Crystal  System  Functional  Remark  Lower end of the Ir–Ir bond-length range [Å]  Largest bond length d(Ir–Ir) [Å]  Substrate–adsorbate bond distance d(Ir–F) [Å]
Ir(111) with a quarter monolayer of O adsorbed at fcc hollows in a (2×2) pattern  surface Ir atom (bonded to 9 Ir, and to F of the adsorbate; 1.2 Å below the adsorbate-free surface's top heavy atom; one of 2 alike) beside reacted SF4 (split into F2OS (with O from the slab, on Ir) and 2 × F (on Ir)), coverage 0.98 per nm²  r²SCAN+rVV10  other products may be lower  2.65  2.76  1.93